Formula  Space group  Case  Theory  Remark  Result
beta-WSi$_{2}$  -  sodium on the tungsten site, site fraction 1/9  PBEsol  -  computed ε(lowest unoccupied) − ε(highest occupied) 0.000 eV
Sb4Te3  R-3m  -  vdW-DF3-opt2  -  computed ε(lowest unoccupied) − ε(highest occupied) 0.000 eV
ordered inverse spinel TiMg$_{2}$O$_{4}$  -  molybdenum on the titanium site, site fraction 1/4  M06-2X  -  computed ε(lowest unoccupied) − ε(highest occupied) 5.657 eV; total spin moment per cell 2 μ_B; maximum site-projected spin moment 1.734 μ_B
Y$_{5}$LaN$_{6}$  #12  hafnium on the yttrium site (site 2 of 3), site fraction 1/20  LDA  -  computed ε(lowest unoccupied) − ε(highest occupied) 0.000 eV
AgKO$_{2}$  #47  neutral silver vacancy, 32-atom supercell  HSEsol  -  computed ε(lowest unoccupied) − ε(highest occupied) 0.679 eV; total spin moment per cell 3 μ_B; maximum site-projected spin moment 0.713 μ_B
Ba$_{3}$SiO  #74  -  LDA  -  computed ε(lowest unoccupied) − ε(highest occupied) 0.075 eV
Ga$_{5}$In$_{2}$Sb$_{7}$  #1  aluminum on the indium site, site fraction 1/4  LDA  -  computed ε(lowest unoccupied) − ε(highest occupied) 0.000 eV
orthorhombic SnCd$_{2}$O$_{4}$  -  calcium on the tin site, site fraction 1/4  r²SCAN0  -  computed ε(lowest unoccupied) − ε(highest occupied) 1.352 eV; total spin moment per cell 2 μ_B; maximum site-projected spin moment 0.682 μ_B
Sn$_{3}$Ge$_{2}$Si$_{3}$  #156  -  HSE06  -  computed ε(lowest unoccupied) − ε(highest occupied) 0.184 eV
stannite Cu2ZnGeS4  I-42m  Co substituting for Ge, 1 in 4  WC  doubtful: the moment doesn't fit the electron count, so bands are partly filled on this k-mesh  computed ε(lowest unoccupied) − ε(highest occupied) 0.000 eV
Sn$_{2}$Gd$_{2}$O$_{7}$  #227  vanadium on the tin site, site fraction 1/8  HSE06  -  computed ε(lowest unoccupied) − ε(highest occupied) 3.265 eV; total spin moment per cell 57 μ_B; maximum site-projected spin moment 6.928 μ_B
FeRb$_{2}$I$_{4}$  #4  -  PBEsol0  -  computed ε(lowest unoccupied) − ε(highest occupied) 3.974 eV; maximum site-projected spin moment 3.562 μ_B
Mg$_{3}$S$_{2}$Se  #71  phosphorus on the sulfur site, site fraction 1/18  LDA  -  computed ε(lowest unoccupied) − ε(highest occupied) 0.000 eV
InCu$_{4}$Sb  #216  cadmium on the antimony site, site fraction 1/4  BLYP  -  computed ε(lowest unoccupied) − ε(highest occupied) 0.000 eV
CdSb2  I4122  Pb substituting for Sb, 1 in 16  r2SCAN  -  computed ε(lowest unoccupied) − ε(highest occupied) 0.000 eV
Al$_{5}$In$_{3}$PAs$_{7}$  #8  silicon on the aluminum site (site 2 of 5), site fraction 1/15  HSE06  -  computed ε(lowest unoccupied) − ε(highest occupied) 0.000 eV
Al$_{2}$Ga$_{4}$BP$_{7}$  #160  neutral gallium vacancy (site 3 of 4), 56-atom supercell  LDA  doubtful: the moment doesn't fit the electron count, so bands are partly filled on this k-mesh  computed ε(lowest unoccupied) − ε(highest occupied) 0.000 eV
Sn$_{3}$Nb$_{2}$S$_{6}$Se$_{4}$  #1  tantalum on the tin site (next to 4 S and 2 Se), site fraction 1/6  r²SCAN+rVV10  -  computed ε(lowest unoccupied) − ε(highest occupied) 0.000 eV
AgCrTiS4  P2/m  neutral Ti vacancy, 28-atom cell  WC  -  computed ε(lowest unoccupied) − ε(highest occupied) 0.000 eV
PtN$_{2}$  #205  germanium on the nitrogen site, site fraction 1/16  optB86b-vdW  -  computed ε(lowest unoccupied) − ε(highest occupied) 0.000 eV
stannite Cu2CdSiTe4  I-42m  As substituting for Cd, 1 in 4  HSE06  -  computed ε(lowest unoccupied) − ε(highest occupied) 0.000 eV
Li5CuO4  C2/m  neutral Li vacancy (site 2 of 3), 40-atom cell  r2SCAN  doubtful: the k-points may have missed a band edge, or a crossing of bands  computed ε(lowest unoccupied) − ε(highest occupied) 0.026 eV
Al$_{2}$HgPo$_{4}$  #82  bromine on the polonium site, site fraction 1/20  HSE06  -  computed ε(lowest unoccupied) − ε(highest occupied) 0.000 eV
wolframite-type MoZnO$_{4}$  -  arsenic on the oxygen site (2-fold site), site fraction 1/16  r2SCAN  -  computed ε(lowest unoccupied) − ε(highest occupied) 0.613 eV
Ga$_{2}$InAs$_{2}$Sb  #8  -  LDA  -  computed ε(lowest unoccupied) − ε(highest occupied) 0.096 eV
In$_{8}$As$_{7}$Sb  #146  -  HSE12  doubtful: the k-points may have missed a band edge, or a crossing of bands  computed ε(lowest unoccupied) − ε(highest occupied) 0.034 eV
In3Se2S  P3m1  neutral In-on-Se antisite (site 4 of 4), 48-atom cell  LDA  -  computed ε(lowest unoccupied) − ε(highest occupied) 0.000 eV
ZrSn3Se8  P-1  -  r2SCAN  -  computed ε(lowest unoccupied) − ε(highest occupied) 0.032 eV
PtFr$_{2}$H$_{4}$  #139  neutral hydrogen vacancy, 28-atom supercell  DD-RSH-CAM  -  computed ε(lowest unoccupied) − ε(highest occupied) 2.440 eV; total spin moment per cell 1 μ_B; maximum site-projected spin moment 0.146 μ_B
In4Al2N5P  P3m1  -  LDA  -  computed ε(lowest unoccupied) − ε(highest occupied) 0.000 eV
Hg4S2SeTe  Pmm2  -  HSE06  -  computed ε(lowest unoccupied) − ε(highest occupied) 0.000 eV
In2Ga2AsSb3  P3m1  -  optB86b-vdW  -  computed ε(lowest unoccupied) − ε(highest occupied) 0.000 eV